When thermal ALD of Ru on Ru(0001) from Ru(CH2CHCH2)2(cod), then O2, then H2 (doses: 10 Pa for 2 s then 100 Pa for 10 s then 100 Pa for 10 s, with 5 s purges, cod: 1,5-cyclooctadiene) is calculated with a mean-field microkinetic model on RPBE//rev-vdW-DF2 (worse than guessing on published processes) (remark: this model missed its lab check; the model has no sink for the precursor's carbon, so any that stays limits growth; etching; that may be false, as this functional puts deposition too far uphill; etching may be this functional's error), the net Ru loading per cycle at T = 400 °C is -1.1 atoms/nm².